Calculated properties

formula & space group & case & method & remark & full width at half maximum of the emission band at 300 K for electron capture at charge -1 [eV] \\
\hline
ordered Sr$_{0.5}$Ca$_{0.5}$F$_2$ & R$\bar{3}$m & calcium vacancy & r²SCAN with HSE06 band edges & further charges may be stable & 1.01 \\